DFT results

monoclinic In4GaBP3As3 (Cm) was studied in PBEsol (remark: doubtful: the gap is so narrow that the bands may be inverted), where its hole effective mass mh* harmonically averaged over directions equals 0.052 m₀.
Within LDA, orthorhombic InGa2Al2As5 (Imm2) is found to have a hole effective mass mh* harmonically averaged over directions of 0.129 m₀, a Voigt–Reuss–Hill shear modulus of 39.13 GPa, a Hill Young's modulus EH of 99.31 GPa, a VRH Poisson's ratio of 0.269 and a Vickers hardness (empirical model) of 5.909 GPa.
Within r2SCAN, triclinic Ga4Al2AsP5 (P1) is found to have a hole effective mass mh* harmonically averaged over directions of 0.323 m₀ and a ΔE_mix vs. Cc Ga2AlP3 and Cc Ga2AlAs3 of 4.818 meV/atom.
trigonal ScGe2SbSe5 (P3m1) was studied in rev-vdW-DF2 (remark: doubtful), where its hole effective mass mh* harmonically averaged over directions equals 0.815 m₀.
LiY3S3Te2 (P-62m) was studied in PBE, where its hole effective mass mh* harmonically averaged over directions equals 0.625 m₀, its elastic tensor component C11 equals 46.44 GPa, its elastic tensor component C12 equals 37.99 GPa, its elastic tensor component C13 equals 17.76 GPa, its elastic tensor component C33 equals 48.24 GPa and its elastic tensor component C44 equals -0.28 GPa.
A sheet of Al5InGa2Se8 was studied in PBE+D3(BJ) (remark: doubtful), where its hole effective mass mh* harmonically averaged over directions equals 3.643 m₀.
Na4BrF3 (Pm-3m) was studied in PBE, where its hole effective mass mh* harmonically averaged over directions equals 1.820 m₀, its Voigt–Reuss–Hill shear modulus equals 19.05 GPa, its Hill Young's modulus EH equals 47.39 GPa, its VRH Poisson's ratio equals 0.244, its longitudinal wave speed cL in a polycrystal equals 4.576 km/s and its aggregate shear-wave velocity VS equals 2.663 km/s.
Within r2SCAN, orthorhombic zirconium disulfide (Pca21) is found to have a hole effective mass mh* harmonically averaged over directions of 0.438 m₀.
SnSi4GeC6 (Cm) was studied in SCAN, where its hole effective mass mh* harmonically averaged over directions equals 0.474 m₀.
ScInN2 (P2/m) was studied in r2SCAN, where its hole effective mass mh* harmonically averaged over directions equals 0.620 m₀.
rhombohedral scandium aluminate (R3c) was studied in PBE, where its hole effective mass mh* harmonically averaged over directions equals 1.148 m₀.
Within SCAN, triclinic Sn3Si5 (P1) is found to have a hole effective mass mh* harmonically averaged over directions of 0.140 m₀.
Within r2SCAN, a sheet of monoclinic BiSbSeTe2 (P2/m) (1 layer) (remark: doubtful) is found to have a hole effective mass mh* harmonically averaged over directions of 0.266 m₀.
Within PBE, rhombohedral PbCdSSe (R3m) is found to have a hole effective mass mh* harmonically averaged over directions of 0.565 m₀.
tetragonal Hf2Zr4Ni3Pt3Ge6 (P-4m2) was studied in r2SCAN, where its hole effective mass mh* harmonically averaged over directions equals 0.466 m₀ and its ΔE_mix vs. P-4m2 Zr2NiPtGe2 and P-4m2 Hf2NiPtGe2 equals 0.048 meV/atom.
In5AlAs2P4 (Pmm2) was studied in r2SCAN, where its hole effective mass mh* harmonically averaged over directions equals 0.187 m₀ and its ΔE_mix vs. Pmm2 In5AlP6 and Pmm2 In5AlAs6 equals 1.725 meV/atom.
A sheet of gamma-gallium selenide (R3m) (1 layer) was studied in vdW-DF-cx, where its hole effective mass mh* harmonically averaged over directions equals 3.149 m₀.
orthorhombic InAlN2 (Pmc21) was studied in LDA, where its hole effective mass mh* harmonically averaged over directions equals 0.534 m₀ and its highest Γ-point phonon frequency of the simulation cell equals 721.7 cm⁻¹.
Within PBE, Ba3SrO2I4 (Cm) (remark: doubtful) is found to have a hole effective mass mh* harmonically averaged over directions of 1.377 m₀.
Within LDA, a sheet of β-gallium(II) sulfide (2 layers) (remark: doubtful) is found to have a hole effective mass mh* harmonically averaged over directions of 4.084 m₀.
Within PBEsol, monoclinic Sc2AlInN4 (Cm) is found to have a hole effective mass mh* harmonically averaged over directions of 0.486 m₀ and a ΔE_mix vs. C2/m Sc3InN4 and C2/m Al3InN4 of 35.72 meV/atom.
Within rSCAN, orthorhombic Li4GeS3O (Cmc21) is found to have a hole effective mass mh* harmonically averaged over directions of 0.865 m₀.
Within LAK, monoclinic W2Se3Te (C2/m) is found to have a hole effective mass mh* harmonically averaged over directions of 0.913 m₀.
monoclinic HfSSe (C2/m) was studied in r2SCAN+D3(BJ), where its hole effective mass mh* harmonically averaged over directions equals 0.282 m₀.